Computed values

Mn3Co2PtNi2 (Fmmm) by PBEsol+DMFT → calculated band gap 0.00 eV